## (100)-oriented monoclinic Zn2Si2As3P surface in C2, half a plane of As termination above ZnSi
r2SCAN meta-GGA results
Δz of surface As (positive away from the slab center): 0.12 Å

## trigonal Pb2BO3Br in P321, point defect Be_B, in the growth that favours it most
r2SCAN with HSE06 band edges results
remark: further charges may be stable
defect formation energy at the valence band maximum (q = 0): 1.68 eV
defect formation energy at the valence band maximum (q = -1): 2.49 eV